Simulation summary

formula & space group & case & measured & method & remark & result \\
\hline
ZrTe$_{3}$ & C2/m, No. 12 & - & - & r2SCAN+D4 & - & ΔE$_{f}$ -0.8 eV/atom \\
AgF$_{2}$ & I4/mcm, No. 140 & - & AgF2 (orthorhombic, Pbca): density 5.942 g/cm³ & r2SCAN & - & crystallographic density D$_{x}$ 5.84 g cm⁻³; energy relative to competing phases 23 meV/atom; cohesion energy 2.85 eV/atom \\
Cu$_{4}$ZrTe$_{4}$ & I-42m, No. 121 & - & - & r2SCAN+rVV10 & - & calculated band gap 1.3 eV \\
LaSn & Cmcm, No. 63 & - & - & r2SCAN & - & rigidity modulus 33 GPa; tensile modulus 84 GPa \\
K$_{2}$Na$_{12}$Li & P4$_{2}$/mnm, No. 136 & - & - & r2SCAN & - & magnetic moment per atom 0.0 Bohr magnetons per atom \\
SnS & P213 & - & SnS (Pnma): shear modulus 14.5 GPa (ultrasonic pulse echo), Young's modulus 39.6 GPa (ultrasonic pulse echo) & r2SCAN+rVV10 & - & rigidity modulus 8 GPa; tensile modulus 22 GPa \\
Cu$_{5}$Sc$_{3}$In$_{2}$O$_{10}$ & C2/m, No. 12 & - & - & r2SCAN & - & ΔE$_{f}$ -2.1 eV/atom \\
Lu$_{2}$TeSIBr & P2$_{1}$/m, No. 11 & substitutional P impurity at the S site ($\mathrm{P_{S}}$) & - & the study of a defect (r2SCAN+rVV10, against HSE06's band edges, with one trapped carrier's self-interaction removed) & - & ΔE$_{f}$ of the defect at midgap under optimal growth conditions for its formation 0.86 eV \\
K$_{2}$MoO$_{4}$ & Fd-3m, No. 227 & - & - & r2SCAN+rVV10 & - & calculated band gap 5.0 eV \\
SrAl2C2 & P63/mmc & - & - & r2SCAN & - & ΔE$_{f}$ -0.2 eV/atom \\
BeSiAs2 & Pca21 & - & - & r2SCAN+rVV10 & - & incompressibility 85 GPa \\
GeS & Pnma & - & GeS (orthorhombic, Pnma): band gap 1.65 eV (direct) & r2SCAN+rVV10 & - & calculated band gap 0.2 eV \\
Ir3Pd13Sb16 & P2/m & (100) surface & - & RPBE & - & RPBE adsorption energy of H -0.08 eV; RPBE adsorption energy of S 0.01 eV; ΔE_H* − ΔE_S* (RPBE) -0.09 eV \\
K$_{2}$ReO$_{3}$ & Immm, No. 71 & - & - & r2SCAN+rVV10 & - & magnetic moment per atom 0.0 Bohr magnetons per atom \\
CaY$_{2}$Rh$_{2}$GeSi$_{2}$ & Cmcm, No. 63 & - & - & r2SCAN & - & V/N 20 A^3/atom \\
LiCuAl$_{2}$S$_{4}$ & P2$_{1}$, No. 4 & - & - & HSE06 & - & calculated band gap 3.8 eV \\
Cu$_{6}$Al$_{19}$S$_{32}$ & Cm, No. 8 & - & - & r2SCAN & - & rigidity modulus 29 GPa; tensile modulus 74 GPa \\
NaMo$_{8}$Sb & P4/nmm, No. 129 & - & - & r2SCAN+rVV10 & - & V/N 18 A^3/atom \\
Mo$_{3}$N$_{5}$ (011) & Cmcm, No. 63 & - & - & r2SCAN+rVV10 & - & work function φ 5.0 eV \\
Rh2Se3 & R-3 & - & - & r2SCAN+rVV10 & - & rigidity modulus 41 GPa; tensile modulus 105 GPa \\
Li$_{3}$Zr$_{12}$O$_{8}$N$_{8}$ & P2/m, No. 10 & - & - & r2SCAN & - & ΔE$_{f}$ -2.4 eV/atom \\
Rh$_{2}$Te$_{2}$O$_{6}$(TeO$_{3}$) & Cc, No. 9 & - & - & r2SCAN & - & free energy of adsorption ΔG$_{ads}$ of OH -0.24 eV; OER overpotential 0.86 V; reaction Gibbs energy ΔG of the OH-to-O step 1.21 eV; distance of the descriptor ΔG(*O) − ΔG(*OH) from 1.6 eV 0.39 eV \\
Zn2Ni11O13 & Immm & neutral Ni vacancy, Ni-rich & - & r2SCAN+U & - & E$_{form}$ 3.5 eV \\
Ba$_{3}$Sc$_{2}$Cu$_{6}$Cd$_{2}$O$_{5}$ & Pmm2, No. 25 & - & - & r2SCAN & - & V/N 17 A^3/atom \\
Na$_{2}$Ca$_{11}$Mg$_{21}$Ga$_{2}$O$_{36}$ & P3m1, No. 156 & - & - & PBE0 & - & ΔE$_{f}$ -2.7 eV/atom \\
ThNi2Ir3 & P6/mmm & (11-22) surface, no spin & - & r2SCAN & - & surface energy per unit area 2.5 J/m^2 \\
LiLa$_{2}$CoO$_{6}$ & P2$_{1}$/c, No. 14 & - & - & HSE06 & - & calculated minimum direct band gap 1.81 eV \\
Si$_{41}$C$_{39}$ & Cm, No. 8 & - & - & an optimally tuned hybrid (PBE-based) & - & optimally tuned short-range exact-exchange fraction 24.2 %; WF spread Ω for the orbital used to tune the hybrid 2.05 Å² \\
BaSrAs$_{2}$ (11-20) & P-62m, No. 189 & - & - & r2SCAN & may be polar & surface energy per unit area 0.7 J/m^2 \\
RbSr$_{4}$GdAg$_{6}$(AsO$_{4}$)$_{6}$ & P-1, No. 2 & - & - & HSE06 & - & calculated minimum direct band gap 3.26 eV \\
YAu$_{3}$ (112) & Cmcm, No. 63 & - & - & r2SCAN & - & work function φ 4.0 eV \\
InGe$_{3}$O$_{3}$N$_{3}$ & P-31m, No. 162 & - & - & HSE06 & - & calculated minimum direct band gap 3.90 eV; bandgap calculated with spin–orbit coupling (SOC) 3.68 eV; crystallographic density D$_{x}$ 5.54 g cm⁻³; energy relative to competing phases 83 meV/atom \\